Computed values

Formula & Space group & System & Theory & Remark & Result \\
\hline
Al₃Nb & I4/mmm & O at an interstitial site, Al3Ti-type structure & r2SCAN meta-GGA & - & Ω_rel (supercell size: 256 sites) 6.7 Å³; shortest defect–Al distance 1.98 Å; Bader charge on the O point-defect atom -1.94 e \\
Si (Fd-3m) with Sb on 1.85% of the Si sites (9.2×10²⁰ cm⁻³) & - & periodic array of neutral dopants, at the undoped r2SCAN lattice, no spin-orbit coupling & HSE06 on r2SCAN geometries & not checked against measurements & electron Fermi energy (EF − Ec) with the donors replaced by host atoms and their electrons compensated by jellium 0.269 eV \\
a free-standing (100) film of 6 cation layers cut from polar orthorhombic (Pca21) Hf0.5Zr0.5O2 & - & polar axis c, Hf and Zr in alternate planes, 1×2 cell, bare, doped with 1 La for Hf and 1 interstitial H per 51 Å² cell, dopants in the middle layers & r2SCAN on r2SCAN+rVV10 geometries & not checked against measurements & dopant solution energy (H₂O and hexagonal La₂O₃ consumed, monoclinic HfO₂ formed) 0.624 eV per La \\
a-InGaZnO₄ cooled at a rate of 270 × 10¹² K/s & - & O atom (bonded to 3 Ga; 3.01 Å from the defect) at an O vacancy (charge 0; the missing O was bonded to 1 In, 2 Ga and 1 Zn; nearest metals In at 1.2 Å, Ga at 1.7 Å, Ga at 2.3 Å, Zn at 2.6 Å and In at 3.6 Å) & r2SCAN meta-GGA & such values missed their lab check; a learned potential made the glass & ¹⁷O quadrupole coupling constant (C_Q) 5.64 MHz; asymmetry parameter η of the electric field gradient tensor 0.28 \\
MgO & Fm-3m & interstitial Co & r2SCAN meta-GGA & a lower state may be missing & Co local moment for q = +2 (PAW sphere) 2.33 μ_B; Co local moment for q = +1 (PAW sphere) 1.76 μ_B; Co local moment for q = 0 (PAW sphere) 0.95 μ_B \\
H/Si₀.₅Ge₀.₅(100)-(2×1) with two H per dimer, one on each atom & - & Sn atom (in C6H18N3Sn; bonded to 3 N, and to Ge of the surface) of reacted Sn(NMe2)4 (split into C6H18N3Sn (on Ge) and C2H6N (on Si)), adsorbate coverage of 0.82 per nm² & PBEsol ΔSCF on r2SCAN+rVV10 geometries & its lab check passed, but had no case like this; one random arrangement of the alloy; its calibration, in a metal, may not carry over; other products may be lower & BE(Sn 3d5/2) relative to E_vac of the surface prior to adsorption (single-line experimental calibration) 490.17 eV \\
BH₃(ads) on Ir(211) & - & - & rev-vdW-DF2 & this method missed its lab check on binding energies; some starts fell apart, so it may be short-lived & Gibbs adsorption energy within the harmonic approximation at 200 °C and 10 Pa -1.33 eV; Gibbs adsorption energy within the harmonic approximation at 300 °C and 10 Pa -1.09 eV; Gibbs adsorption energy within the harmonic approximation at 400 °C and 10 Pa -0.85 eV \\
gas-phase reaction Mg(SiMe3)2 → Mg(SiMe3) + SiMe3 & - & - & a collision-limit estimate on r2SCAN-D4//PBE0-D3(BJ) & not checked against measurements & upper bound on log10(k∞/s⁻¹) at 200 °C -3.1; upper bound on log10(k∞/s⁻¹) at 300 °C 0.7; upper bound on log10(k∞/s⁻¹) at 400 °C 3.4 \\
amorphous GaZnO_x (Ga/Zn = 5/1) & - & Ga atom (bonded to 5 O; 3.88 Å from the defect) at an O vacancy holding two H (charge +2; as one H on metal and a hydroxyl; the missing O was bonded to 2 Ga and 2 Zn; nearest metals Ga at 1.8 Å, Zn at 2.2 Å, Ga at 2.3 Å, Zn at 2.5 Å and Ga at 3.2 Å) & LAK on r2SCAN geometries & such values missed their lab check; a learned potential made the glass & quadrupole interaction constant C_Q of the ⁷¹Ga nucleus 20.3 MHz \\
dissociation of adsorbed Co(PF₃)₃ into adsorbed Co(PF₃)₂ and PF₃ on the Si-terminated CoSi₂(111) surface & - & - & RPBE//rev-vdW-DF2 & no saddle, as the path falls straight to the products & barrier along the proposed path, relative to the adsorbed reactant 0.50 eV \\
RuAl & Pm3̄m & - & RPBE on rescaled r2SCAN geometries & not checked against measurements & bulk ballistic conductance per unit area along [010] at 300 K 1.24 ×10¹⁵ S/m² \\
W (110), bare & - & reaction toluidine → C7H8N* + H* (by N-H scission; toluidine = p-toluidine), surface cell area 1.13 nm², p = 10 Pa & transition-state theory on optB88-vdW//r2SCAN+rVV10 & r2SCAN+rVV10 missed its lab check on sticking probabilities; assumes that the H is carried off; with estimated vibrations & log₁₀ of the net reaction rate per surface site (s⁻¹) at 150 °C, side reactions ignored 3.5; log₁₀ of the net reaction rate per surface site (s⁻¹) at 250 °C, side reactions ignored 4.3; log₁₀ of the net reaction rate per surface site (s⁻¹) at 350 °C, side reactions ignored 4.3; log₁₀ of the net reaction rate per surface site (s⁻¹) at 450 °C, side reactions ignored 4.3 \\
(2×1)-O/Mo(110) with 1/2 ML of O at 3-fold sites & - & reaction Hf(NMe2)4 → C8H23HfN4* + H* (by C-H scission, with the H going to the surface's O; Hf(NMe2)4 = tetrakis(dimethylamido)hafnium), in-plane cell area 1.12 nm² & optB88-vdW//r2SCAN+rVV10 & r2SCAN+rVV10 missed its lab check on barriers; crowded by its periodic images; other bonds change too; the adsorbed molecule has a nearly broken bond & transition-state energy relative to the adsorbed state 1.40 eV \\
TaP & I41md & free-standing 1.71 nm thick (001) film, 12 atomic layers, unlike faces with the top one Ta-terminated, 300 K, current along the more conductive in-plane <100> axis & PBEsol on rescaled r2SCAN geometries & not checked against measurements; functionals differ widely on its moments & G_ball/W (ΔEF = -0.2 eV) 12.1 G₀/nm; G_ball/W (ΔEF = -0.1 eV) 12.7 G₀/nm; G_ball/W (ΔEF = +0.1 eV) 9.20 G₀/nm; G_ball/W (ΔEF = +0.2 eV) 7.41 G₀/nm \\
amorphous In-Ga oxide (In:Ga = 1:1) & - & O atom (bonded to 1 In and 2 Ga at 1.86 to 2.20 Å), defect-free, quenched sample 4 & HSE06 on r2SCAN geometries & such values missed their lab check; a learned potential made the glass & ¹⁷O quadrupole coupling constant (C_Q) 5.98 MHz \\
4H-SiC & P63mc & Zn on Si's site, 4H polytype, hexagonal (h) Si site, charge -2, no free-carrier scattering, 1e20 defects/cm³ & r2SCAN + T-matrix and Boltzmann transport & this method missed its lab check on dopants that give free carriers; the defect's scattering is probably a little low & mean phonon-defect scattering rate at 2 THz (force-constant perturbation only) 0.038 ns⁻¹; mean phonon-defect scattering rate at 3 THz (force-constant perturbation only) 0.20 ns⁻¹; mean phonon-defect scattering rate at 4 THz (force-constant perturbation only) 0.72 ns⁻¹; mean phonon-defect scattering rate at 6 THz (force-constant perturbation only) 9.6 ns⁻¹; mean phonon-defect scattering rate at 8 THz (force-constant perturbation only) 110 ns⁻¹; mean phonon-defect scattering rate at 12 THz (force-constant perturbation only) 76 ns⁻¹ \\
Cu₂O(100) with bridging OH at an areal density of 5.6/nm², standing in for copper's native oxide & - & reaction O-H* + Mo(C6H6)2 → O-Mo(C6H6)(C6H6·H)*, surface cell area 1.43 nm², p = 10 Pa & transition-state theory on r2SCAN+rVV10 & this method missed its lab check on sticking probabilities; a lower path may exist; a structure isn't fully relaxed; the product can fall back, so it assumes a further step that takes 1 s; with estimated vibrations & log₁₀ of the net reaction rate per surface site (s⁻¹) at 150 °C, side reactions ignored -10.6; log₁₀ of the net reaction rate per surface site (s⁻¹) at 250 °C, side reactions ignored -11.0; log₁₀ of the net reaction rate per surface site (s⁻¹) at 350 °C, side reactions ignored -11.1; log₁₀ of the net reaction rate per surface site (s⁻¹) at 450 °C, side reactions ignored -11.3 \\
interstitial B at the metastable form of the coincidence interface of Al-terminated θ-CuAl2(001) with Ta-terminated WC-type TaN(0001) & - & most stable solute position, Γ = 1/1.08 atoms/nm², 3:15 interface supercell, twisted by 15°, TaN lattice strained 0.1% and -3.7% & r2SCAN meta-GGA & an idealized interface, with no sites tried inside the TaN; the clean interface may be only metastable & r_min(B–Cu) measured from the solute 2.07 Å; r_min(B–Al) measured from the solute 2.30 Å; r_min(B–Ta) measured from the solute 2.33 Å; Voronoi polyhedral volume of the B solute atom 10.6 Å³ \\
Zr6PtSb2 & P-62m & r2SCAN structure & r2SCAN + Boltzmann transport with a constant mean free path & this method missed its lab check; so anisotropic that a polycrystal's value can lie far from the mean & apparent carrier conc. n_Hall at 295 K (from magnitude of avg. RH) 0.777 ×10²² cm⁻³; Hall mobility at 295 K normalized to a 1 nm mean free path 4.50 cm² V⁻¹ s⁻¹ \\
OH-terminated amorphous SiO₂ (4.1 OH nm⁻²) & - & reaction [C11H19O2]* + Ru(tmm)(CO)3 → [C11H19O2]Ru(tmm)(CO)2* + CO (Ru(tmm)(CO)3 = tricarbonyl(trimethylenemethane)ruthenium) at a full inhibitor layer of 2,2,6,6-tetramethyl-3,5-heptanedione (enol) (bound by Hthd + OH* → C11H19O2* + H2O; 1.4 per nm²), surface cell area 1.45 nm², p = 10 Pa & transition-state theory on rev-vdW-DF2//r2SCAN+rVV10 & not checked against measurements; an unconfirmed saddle; one patch of a glass that a learned potential made; the reference layer relaxed to a lower form; the slab has a lower form; with estimated vibrations & log₁₀ of the net reaction rate per surface site (s⁻¹) at 150 °C, side reactions ignored -25.5; log₁₀ of the net reaction rate per surface site (s⁻¹) at 250 °C, side reactions ignored -21.0; log₁₀ of the net reaction rate per surface site (s⁻¹) at 350 °C, side reactions ignored -17.9 \\
non-crystalline Al₂O₃ layer over a non-crystalline SiO₂ underlayer & - & Si atom (bonded to 4 O at 1.60 to 1.63 Å; 6.1 Å into the amorphous SiO2 from the interface) in a stack & r2SCAN ΔSCF on HSE06 geometries & atoms' shifts narrowly missed their lab check; one small model of the interface; the frozen core made Si's shifts 12% too large in test molecules & Si 2p core-electron binding energy shift (ΔCEBE), with the a-SiO₂ interior average set to zero -0.09 eV \\
P42/nmc-phase ZrO₂ (tetragonal) & - & in-plane lattice fixed to the polar phase's (011) plane at -1% biaxial strain, most stable orientation of this phase & r2SCAN meta-GGA & the same calculation in r2SCAN+rVV10 missed its lab check & direction-averaged clamped-strain static permittivity 62.9; ε⊥ at constant strain (4-fold axis in-plane) 117.1; smallest principal component of the clamped static dielectric tensor 17.9; intermediate principal component of the static permittivity tensor (clamped) 53.6; highest principal component of the static clamped-strain permittivity 117.1 \\
periodic (001) heterostructure of rutile-structured TiO₂ and SiO₂ & - & single-domain P21/c phase at 0 K, repeating sequence of 2 and 1 cation layers, strain clamped at the stress-free state, undistorted rutile axes with a ≤ b & DFT (PBEsol) & the same calculation in r2SCAN+rVV10 missed its lab check; undoped rutile TiO2 comes out much too soft & mean static dielectric constant ε0 54.9; out-of-plane static dielectric constant 52.4; εa(0) 60.2; static relative permittivity along the b axis 52.2; static dielectric constant along c 52.4 \\
amorphous GaZnO_x (Ga/Zn = 1/1) & - & Zn atom (bonded to 4 O; 2.47 Å from the defect) at an O vacancy (charge +2; the missing O was bonded to 1 Ga and 3 Zn; nearest metals Zn at 2.0 Å, Zn at 2.3 Å, Zn at 2.5 Å, Ga at 3.2 Å and Ga at 3.2 Å) & r2SCAN meta-GGA & such values missed their lab check; a learned potential made the glass; includes a lasting rearrangement of the glass & ⁶⁷Zn quadrupolar coupling constant C_Q 32.8 MHz; asymmetry parameter η of the electric field gradient tensor 0.72 \\